DFT results

compound  symmetry  case  method  remark  result  measured
Be12V  #139  -  WC  -  average DOS within approximately ±0.4 eV of the Fermi level 0.233 states/eV per atom; spin polarisation of the electronic states near the Fermi level 0.43 %; maximum local spin moment 0.377 Bohr magnetons  -
Ti2TaCr  #123  -  MS1  -  theoretical band gap 0.00 eV  -
C2H9N4Te4P  #9  -  HSE06+D3(BJ)  -  theoretical band gap 1.67 eV  -
TaPdTe4  Cm  +0.5% biaxial strain in the (100) plane  r2SCAN+rVV10  -  largest Pd–ligand distance in the first coordination shell 3.219 angstrom; (100) out-of-plane strain -0.637 %  -
MgHgPb2As4  #82  -  HSE06 hybrid DFT  -  mean atomic volume 29.5 A^3/atom  -
PtPd2Au  P4/mmm  -  HSE12s+SOC  -  theoretical band gap 0.00 eV  -
ICl3  #2  -  r2SCAN meta-GGA  doubtful: it includes the strain energy of another functional's geometry  E_form -0.33 eV per atom  formation enthalpy -88.5 kJ/mol (298 K)
Hf2FeN  #166  -  HSE06 hybrid DFT  -  theoretical band gap 0.00 eV  -
CaYCo2Ga  #44  -  MACE-MPA-0 (machine-learned potential)  without LO-TO splitting  highest Γ-point phonon frequency 200 cm⁻¹  -
MoCuAl2  P4/mmm  -  DFT-LDA  -  mean atomic volume 13.5 A^3/atom  -
CsKCu2C4  #123  using the KRbCu2C4 cell parameters  HSE06 hybrid DFT  -  theoretical band gap 2.71 eV  -
V2SiGe  #47  using the Ti2SiGe cell parameters  rev-vdW-DF2  -  theoretical band gap 0.00 eV  -
In2SeS  #187  ε_biax = +1% in the (0001) plane  rev-vdW-DF2  doubtful: the gap is so narrow that the bands may be inverted  reciprocal of the direction-averaged inverse hole effective mass 0.097 m₀  -
NiCdF6  #148  -  r2SCAN meta-GGA  -  E_form -2.00 eV per atom  -
Ta3NbC4  #42  -  rMS-RPBEl  doubtful: it includes the strain energy of another functional's geometry  E_form -0.18 eV per atom  -
CaZrPI  #160  -  DFT (PBEsol)  -  E_form -1.17 eV per atom  -